Calculations on trigonal CdMg2Bi2 [P-3m1] with TPSS yield a mean density of states in a window of roughly ±0.2 eV centred on EF of 0.262 states/eV per atom.

With PBEsol, we obtain for BaCaAu2Si2 [Pmm2] an average volume per atom of 24.2 Å³ per atom.

Calculations on trigonal AgCuAl [P3m1] (at 9 GPa) with PBEsol (remark: without LO-TO splitting) yield a highest optical phonon frequency at Γ of 333 1/cm.

Calculations on trigonal Ge2Ga2Se5 [P-3m1] with r²SCAN+rVV10 yield a mean density of states in a window of roughly ±0.2 eV centred on EF of 0.138 states/eV per atom.